Simulation summary

r²SCAN gives cubic YB3C3 in Pm-3n a density of 4.72 g/cm³, an energy above competing phases of 323 meV/atom and a cohesive energy of 6.60 eV/atom.

r²SCAN predicts that tetragonal Ir2AgAs2Cl in I4/mmm has a bulk modulus of 70 GPa.

r2SCAN+rVV10 gives Ca3La2Ni7 in P-3m1 a magnetic moment of 0.00 μB per atom.

HSE06 predicts that monoclinic NaMgAuSnO4 in P21/c has a computed least direct gap of 1.66 eV.

r2SCAN+rVV10 gives the (10-14) face of rhombohedral strontium lead telluride (SrPbTe2) in R-3m an ionization energy of 4.72 eV.

r²SCAN gives MnNi8Zn3N3 in P4/mmm a density of 8.02 g/cm³, an energy above competing phases of 31 meV/atom, a cohesive energy of 4.15 eV/atom and a states at Fermi level of 0.49 per eV per atom.

r²SCAN predicts that a neutral O monovacancy (V_O) in rhombohedral magnesium molybdenum oxide (Mg3MoO6) in R3 has a change of the net moment by a vacancy of 1.99 μB.

DD-r2SCANH with spin-orbit coupling gives monoclinic bismuth gallium fluoride (BiGaF8) in C2/m an excess of the least direct gap over the band gap by DD-r2SCANH of 0.07 eV.

r²SCAN gives rhombohedral Cs2Li2Ge4Ta2O15 in R32 a formation energy of -2.27 eV per atom.

r²SCAN predicts that monoclinic palladium selenide (Pd5Se4) in P21/c has a volume of 18.9 Å³ per atom.

r2SCANh gives monoclinic Ag15Al8B8Se32Br in P2 a volume of 21.9 Å³ per atom.

As measured, SiC (hexagonal, P63mc) has a mean surface energy of 3 J/m². r²SCAN predicts that the 6H-SiC (20-21) surface (remark: may be polar) has a surface energy of 3.57 J/m².

r²SCAN gives tetragonal platinum germanide (Pt7Ge) in I-42m a volume of 15.3 Å³ per atom.

r²SCAN predicts that the (112) surface of Mn4Po3Se in I-42m (no spin) (remark: may be polar) has a surface energy of 0.40 J/m².

the study of doping limits (r2SCAN, against HSE06's band edges) gives orthorhombic hafnium tin oxide (HfSn2O6) in Pmma a p-type doping limit above the valence-band top of 0.76 eV.

derived from the study of a defect (r2SCAN, against HSE06's band edges), and from the study of self-trapping (r2SCAN, with the carrier's self-interaction removed) gives orthorhombic rubidium vanadium oxide (Rb3VO4) in Pnma a cost of replacing a hole by a proton of -1.36 eV.

RPBE predicts that the (0001) face of rhombohedral TaRh6In5 intermetallic in R3m has an adsorption energy of H by RPBE of -0.17 eV, an adsorption energy of S by RPBE of -0.57 eV and an adsorption energy of H less that of S by RPBE of 0.40 eV.

r²SCAN predicts that trigonal CdSb2O6 in P312 has a formation energy of -1.53 eV per atom.

r²SCAN gives the (110) face of cubic Sc7HfAg4Ga4 intermetallic in P-43m a surface energy of 1.36 J/m².

r²SCAN gives monoclinic cadmium zinc fluoride (CdZnF4) in C2/c a magnetic moment of 0.00 μB per atom.

r2SCAN+rVV10 gives cubic francium protactinium sulfide (FrPaS3) in Pm-3m (elements: metals) an energy of the cheapest swap of two unlike atoms of 4.54 eV.

r²SCAN predicts that tetragonal sodium silver aluminum oxide (Na3AgAl4O8) in P-4 has a bulk modulus of 95 GPa.

r²SCAN gives hexagonal TiTaPd6 intermetallic in P63/mmc a volume of 15.0 Å³ per atom.

r²SCAN predicts that antiperovskite Ni3CuN has a bulk modulus of 219 GPa.

r²SCAN predicts that the (001) face of triclinic zinc gallium sulfide (Zn2Ga2S5) in P1 (remark: may be polar) has a surface energy of 0.69 J/m².

r2SCAN+rVV10 predicts that orthorhombic sodium gold arsenide (Na2AuAs) in Cmcm has a static permittivity that screens a point charge of 18.8.

r²SCAN gives H at an interstitial site (H_i) in orthorhombic titanium molybdenum boride (TiMo2B4) in Immm (remark: in a cell of 28 atoms) a binding energy of one added H atom of -1.34 eV and a volume that one added H atom takes up of 2.7 Å³.

r²SCAN predicts that tetragonal lanthanum palladium selenide (LaPdSe) in P4/nmm has a bulk modulus of 75 GPa.

r2SCAN+rVV10 predicts that trigonal MgGe2Si6Se2 in P-3m1 has a mean surface energy of the equilibrium shape of 1.27 J/m², a share of the equilibrium shape on its main form of face of 33 %, a flatness of the equilibrium shape of 1, an elongation of the equilibrium shape of 1.21, a sphericity of the equilibrium shape of 0.95 and a formation energy of a 5 nm particle of -0.105 eV per atom.

Experiment gives LiTaO3 (R3c) a band gap of 4.7 eV. HSE06 gives orthorhombic lithium tantalum oxide (LiTaO3) in Pnma a computed band gap of 4.27 eV.

r2SCAN+rVV10 predicts that triclinic Pb7LaGdTh7Cl48 in P1 (remark: the magnetic order is undecided) has a largest atomic moment of 6.94 μB, a magnetisation of 0.05 T and a lead of parallel spins over the best other order of 0.0 meV per magnetic atom.

r2SCAN+rVV10 predicts that the (111) face of monoclinic magnesium tungsten nitride (MgWN2) in P21/m has a work function of 3.03 eV.